Calculated properties

amorphous Al2SiO5, reaction Si-O + HF → Si-F + H-O of one molecule with one Si-O bond, at one 1.61 Å bond picked for a low product, with the attacked Si bonded to 4 O, and the leaving O to 1 Si and 1 Al at an angle of 155° to the bond by r2SCAN+rVV10 (remark: a learned potential made the glass; the molecule splits at another bond first) → computed Γ-point electronic gap of the cell in the reaction's final state 4.21 eV
3C-SiC:As (F-43m, [As] = 3.0×10²¹ cm⁻³, 6.25% of Si sites), periodic charge-neutral doping, pristine r2SCAN lattice constants, SOC not included by r2SCAN (remark: not checked against measurements) → E$_F$ − E$_C$ 0.925 eV
clean RuAl(110), C atom (bonded to H and 2 C, and to Ru of the surface; one of 2 alike) of intact adsorbed (benzene)(1,3-cyclohexadiene)ruthenium, adsorbed at an areal density of 1.00/nm² by r2SCAN on r2SCAN+rVV10 geometries (remark: partly dissociated, with a bond stretched by over 18%; at best metastable, as a reacted form is lower) → ground-state QTAIM charge of C -0.10 e, final-state Bader charge of C, including the core-hole charge -1.21 e, ΔN$_{Bader}$ of the adsorbate (core-hole state minus ground state, overestimates charge transfer) 0.88, range of initial-state C 1s core-level shifts among like atoms (max − min) 0.08 eV
a-In–Ga–Zn–O with cation ratio In:Ga:Zn = 1:2:1, Ga atom (bonded to 4 O at 1.85 to 1.87 Å), undefected host, quenched structure no. 3 by r2SCAN (remark: such values missed their lab check; a learned potential made the glass; the sign means little, as η is near 1) → ⁷¹Ga quadrupole coupling constant (C_Q) 12.5 MHz, asymmetry parameter η of the electric field gradient tensor 0.90
C-doped Si$_3$Ge (P-4m2, 1.5×10²¹ cm⁻³, 12.5% of Ge sites substituted), ordered alloy phase, periodic dopants in the neutral charge state, undoped r2SCAN lattice vectors, spin-orbit effects omitted by HSE06 on r2SCAN geometries (remark: not checked against measurements) → number of free charge carriers in the host bands per impurity atom 0.00, computed host E$_g$ without dopants 0.905 eV, computed E$_g$ between filled and empty bands (doped supercell, sampled k-points) 0.916 eV
otherwise H-passivated Si(001)-2×1 surface with rebonded SB steps, reaction Ge2H6(g) → Ge2H5* + H* (dissociative adsorption) at two neighbouring rebonded atoms at a step's foot (bare Si and bare Si), A = 4.73 nm² per surface cell by RPBE//r2SCAN+rVV10 (remark: not checked against measurements) → pre-reaction adsorption energy, negative when bound 0.07 eV, E(product) − E(separated reactants) -2.07 eV
the aqueous reaction H2O2 + Ge(OH)2(OGeH3)2 → Ge(OH)2(OOH)(OGeH3) + GeH3(OH), undissociated molecules at 1 mol/L in pure water, no explicit solvent by LC-ωPBE-D3(BJ)/SMD//B3LYP-D4 (remark: checked against only a few measurements) → reaction free energy at 25 °C 19.6 kJ/mol
ordered Ga$_{0.125}$Al$_{0.875}$N in #8, As at the Ga position, alloy with an ordered atomic arrangement by r2SCAN with HSE06 band edges → most positive stable charge 2 e, lower limit of the stable charge states -2 e
YPd2O4 in I41/a, r2SCAN structure by LAK + Boltzmann transport with a constant mean free path (remark: not checked against measurements) → relative resistivity change in a transverse magnetic field (orbital effect, averaged over three axes, B times mean free path of 100 T nm) 0.77 %, relative resistivity change in a transverse magnetic field (orbital effect, averaged over three axes, B times mean free path of 1000 T nm) 22 %, longitudinal orbital MR (three-axis average, field × mean free path = 100 T nm) 0.56 %, longitudinal orbital MR (three-axis average, field × mean free path = 1000 T nm) 12 %
transition state of the gas-phase reaction Hf(CH3)2Cp2 + SiH(OSiH3)3 → HfH(CH3)2Cp + Si(OSiH3)3(cyclo[CHCHCHCHCH]), singlet path; second reactant: a molecular model of a hydride; surface modeled: silica by ωB97X-D3(BJ) (remark: another of the model's groups binds in the highest saddle, which may lie too low) → d(Si–C) of the forming bond 2.72 Å, Mayer bond order (MBO) of the Si–C bond being formed 0.21
a-In–Ga–Zn–O with cation ratio In:Ga:Zn = 2:2:1, In atom (bonded to 5 O at 2.01 to 2.31 Å), undefected host, quenched structure no. 4 by LAK on r2SCAN geometries (remark: such values missed their lab check, which had only other elements; a learned potential made the glass) → ¹¹⁵In quadrupolar coupling constant C_Q -351 MHz
clean Cu$_2$O(111) surface, ordered monolayer of C6H6O (R-OH → RO* + H*, R = phenyl, H* on a surface anion) by rev-vdW-DF2 (remark: not checked against measurements; a non-stoichiometric surface may be more stable; a small difference, which magnifies errors; at one density or more, not every molecule is bonded to the surface; at one density or more, protons moved, so the layer isn't quite the equation's product; at one density or more, includes a rearrangement of the surface) → incremental reaction energy per added molecule (3.23 → 4.84 nm⁻², negative if exothermic) -0.9 eV
bixbyite In$_2$O$_3$, interstitial Fe (Fe$_{i}$) diffusion, path: the lowest for long-range travel, charge +3 by r2SCAN (remark: the supercell may bias an open shell's anisotropy; not checked against measurements) → rate of change of the diffusion barrier with equibiaxial tensile strain in the (001) plane, lowest value over orientations -137 meV/%, rate of change of the diffusion barrier with equibiaxial tensile strain in the (001) plane, highest value over orientations -12 meV/%, lower limit over orientations of the slope of hopping barrier versus tensile strain, uniaxial loading along [110] -90 meV/%, highest change in migration barrier per unit tensile strain over all orientations, uniaxial stress along [110] 68 meV/%
amorphous SiO2 with 4.1 OH per nm², (1,3-cyclohexadiene)(p-cymene)ruthenium adsorbed on a full inhibitor layer of (dimethylamino)trimethylsilane (bound by SiMe3(NMe2) + H* → SiC3H9* + C2H7N; 2.8 per nm²), 1.45 nm² cell by HSE06-D3(BJ)//r2SCAN+rVV10 (remark: not checked against measurements; one patch of a glass that a learned potential made; the slab has a lower form) → molecular adsorption energy, E(surface + molecule) − E(surface) − E(molecule) -0.73 eV
a-In–Ga–Zn–O with cation ratio In:Ga:Zn = 2:1:2, Ga atom (bonded to 4 O; 3.91 Å from the defect) at an O vacancy holding one H (charge +1; as H on metal; the missing O was bonded to 2 In and 2 Zn; nearest metals In at 2.1 Å, In at 2.3 Å, Zn at 2.5 Å, Zn at 3.1 Å and In at 3.7 Å) by HSE06 on r2SCAN geometries (remark: such values missed their lab check; a learned potential made the glass) → ⁷¹Ga quadrupole coupling constant (C_Q) -26.4 MHz
gas-phase dissociative electron attachment e⁻ + Ir(Me-amd)(CO)2 → Ir(Me-amd)(CO)⁻ (rearranged) + CO, Me-amd: N,N'-dimethylacetamidinato by ωB97M-V//ωB97X-D3(BJ) (remark: not checked against measurements) → thermochemical threshold E$_{th}$(0 K) 1.38 eV
a-In–Ga–Zn–O with cation ratio In:Ga:Zn = 5:1:6, H atom (neighbours Zn at 1.72 Å (which has 3 O), Zn at 1.79 Å (3 O); nearest O at 2.58 and 2.65 Å) with the most spin in its sphere at interstitial H (charge 0; as H on metal; nearest metals Zn at 1.7 Å, Zn at 1.8 Å, Ga at 2.9 Å, In at 3.0 Å and Zn at 3.1 Å) by r2SCAN (remark: a learned potential made the glass; the structure isn't a minimum in HSE06; this form is never the stable one in HSE06) → s-orbital spin population in the atom's PAW sphere 0.121 electrons
gas-phase Rh(CH$_2$CHCH$_2$)(CO)$_2$···Al(CH$_3$)$_3$ adduct formed prior to ligand exchange to Rh(CH$_3$)(CO)$_2$ and Al(CH$_2$CHCH$_2$)(CH$_3$)$_2$, spin singlet by ωB97X-D3(BJ) → S$_{rel}$ (298 K, 1 bar, separated reactants as zero) -186.6 J/(mol K), r(Rh–Al) for the extra bond linking the two reactants 2.65 Å, Mayer bond order of the additional Rh–Al bond between the two reactants 0.21, sum of Hirshfeld charges on the atoms of the first reactant 0.32 e
gaseous AlFBr, name: bromofluoroaluminium by binary-encounter-Bethe (BEB) theory on Hartree-Fock orbitals with an ωB97M-V threshold (remark: not checked against measurements) → total electron ionization cross section at 70 eV 7.52 Å², total electron ionization cross section at 100 eV 7.17 Å², total electron ionization cross section at 200 eV 5.57 Å², total electron ionization cross section at 500 eV 3.25 Å², total electron ionization cross section at 1000 eV 1.96 Å²
gas-phase reaction Al(C2H5)2(dmap) → Al(C2H5)(dmap) + C2H5, dmap: 1-dimethylamino-2-propoxide by RPBE//PBE0-D3(BJ) (remark: not checked against measurements) → enthalpy of reaction at 298 K 275.5 kJ/mol
a 4-layer stack of InSe in AbbA BccB CaaC AbbA stacking, sites lettered from the bottom, anions in capitals, doped by two symmetric gates, carriers at 300 K, atoms held fixed by rev-vdW-DF2 (remark: not checked against measurements) → fraction of the 2DHG in layer 1 from the bottom at sheet density p$_s$ = 3×10¹³ cm⁻² 0.19, fraction of the 2DHG in layer 2 from the bottom at sheet density p$_s$ = 3×10¹³ cm⁻² 0.30, fraction of the 2DHG in layer 3 from the bottom at sheet density p$_s$ = 3×10¹³ cm⁻² 0.31, fraction of the 2DHG in layer 4 from the bottom at sheet density p$_s$ = 3×10¹³ cm⁻² 0.20, fraction of the 2DHG in layer 1 from the bottom at sheet density p$_s$ = 1×10¹³ cm⁻² 0.17, fraction of the 2DHG in layer 2 from the bottom at sheet density p$_s$ = 1×10¹³ cm⁻² 0.33
bare Cu(111) surface, band of the bend of CH bonded to two C (mixed with the bend of CH bonded to two C and Cu; the 7th highest in wavenumber of 8 such; one mode per cell) at the reacting site after the step aniline → NHPh* + H* (aniline dissociates at a bond to H), in-plane cell area of 0.9 nm² by PBEsol (remark: not checked against measurements; the product may have lower forms) → I$_{IR}$ per cell (E ⊥ surface) 0.2 km/mol
amorphous Ga2O3, Ga atom (bonded to 5 O; 2.49 Å from the defect) at interstitial H (charge +1; as a hydroxyl; nearest metals Ga at 2.3 Å, Ga at 2.4 Å, Ga at 2.5 Å, Ga at 2.7 Å and Ga at 3.1 Å) by LAK on r2SCAN geometries (remark: such values missed their lab check; a learned potential made the glass) → ⁷¹Ga quadrupole coupling constant (C_Q) 22.2 MHz
non-crystalline HfO$_2$ with 6.7 surface OH groups per square nanometer, reaction O-H* + HfCp(NMe2)3 → O-Hf(C5H5)(NMe2)2* + HNMe2 (HfCp(NMe2)3 = (cyclopentadienyl)tris(dimethylamido)hafnium), lateral cell area 1.19 nm², under 10 Pa of gas by transition-state theory on r2SCAN+rVV10 (remark: this method missed its lab check on sticking probabilities; a lower path may exist; one patch of a glass that a learned potential made) → log10 of the backward rate constant (s⁻¹) at 250 °C 8.1, log10 of the reactive sticking probability at 250 °C 0.0
4-layer MoSe$_2$ with AbA BcB CaC AcA stacking, stacking sequence read from the bottom up, capital letters denote anions by r2SCAN+rVV10 (remark: not checked against measurements) → mean on-site electrostatic potential of layer 2 with respect to that of layer 1 (layers labeled from the bottom) -40.6 mV, charge transfer (CT) in electrons from lower layer 1 to upper layer 2 1.41 ×10¹² cm⁻², mean on-site electrostatic potential of layer 3 with respect to that of layer 2 (layers labeled from the bottom) -49.1 mV, charge transfer (CT) in electrons from lower layer 2 to upper layer 3 1.51 ×10¹² cm⁻², mean on-site electrostatic potential of layer 4 with respect to that of layer 3 (layers labeled from the bottom) -8.7 mV, charge transfer (CT) in electrons from lower layer 3 to upper layer 4 0.08 ×10¹² cm⁻²
reaction IrH(PF3)4(g) + 6 H2(g) + 11/3 NH3(g) → Ir(s) + 11/6 N2(g) + 4 PH3(g) + 12 HF(g) by r2SCAN+rVV10//rev-vdW-DF2 (remark: this method missed its lab check, putting depositions too far uphill) → electronic energy change of the reaction, ΔE 12.27 eV, reaction free energy ΔG(T = 200 °C, p$_i$ = 1 bar for each gas) 6.28 eV, reaction free energy ΔG(T = 300 °C, p$_i$ = 1 bar for each gas) 5.11 eV, reaction free energy ΔG(T = 400 °C, p$_i$ = 1 bar for each gas) 3.95 eV
MgCl$_2$(s) in R-3m, etch reaction MgCl2(s) + 2 CH3OH(g) → Mg(OCH3)2(g) + 2 HCl(g) by RPBE//r2SCAN+rVV10 (remark: only r2SCAN+rVV10 has a lab check's verdict) → overall reaction energy per atom removed 3.31 eV
tetragonal (P42/nmc) HfO$_2$ doped with 12.5 at.% Te (cation basis), zero stress, one Hf$_{28}$Te$_4$O$_{64}$ special quasirandom structure (SQS) by r2SCAN (remark: the same calculation in r2SCAN+rVV10 missed its lab check; the tetragonal cell is distorted, and is tetragonal only on average) → energy referenced to the polar Pca21 structure 64.6 meV per formula unit
W native oxide, modeled as a-WO$_3$ with 4.1 OH/nm², reaction O-H* + Hf(NMe2)4 → O-Hf(NMe2)3* + HNMe2 (Hf(NMe2)4 = tetrakis(dimethylamido)hafnium) at a full inhibitor layer of (dimethylamino)trimethylsilane (bound by SiMe3(NMe2) + H* → SiC3H9* + C2H7N; 2.7 per nm²), A = 1.46 nm² per cell by r2SCAN+rVV10 (remark: not checked against measurements; a surface atom is drawn up, over an unknown barrier; from a constrained structure, not a true saddle; one patch of a glass that a learned potential made; the true top may be higher) → ΔE‡ relative to the separated reactants 2.61 eV, reaction barrier from the adsorbed state 3.29 eV, shift of the transition-state energy by the inhibitor, inhibited less uninhibited surface, each at its best site 4.01 eV
the gas-phase dissociative ionization e⁻ + MoCp2Cl → MoCpCl⁺ + Cp + 2 e⁻ by B2GP-PLYP-D3(BJ)//ωB97X-D3(BJ) (remark: not checked against measurements) → thermochemical threshold E$_{th}$(0 K) 10.43 eV
4H-SiC, Na at the Si position, -3 charged defect on a quasi-cubic Si site of the 4H lattice by PBEsol (partly with r2SCAN force constants) + T-matrix (remark: not checked against measurements; the defect's scattering is probably a little low; a weak resonance can come from the cell's size; from a small supercell, whose images affect the defect strongly) → resonant frequency of phonon–defect scattering 5.7 THz
reaction MoBr2(CO)3(g) + e⁻ → MoBr(CO)3⁺(g) + Br⁻(g) + e⁻ by B2GP-PLYP-D3(BJ)//ωB97X-D3(BJ) (remark: not checked against measurements; a ground state's spin is unsure) → thermochemical threshold E$_{th}$(0 K) 7.84 eV